[r²SCAN] Ga4Si (space group P2/c): cell volume per atom = 19.5 Å3/atom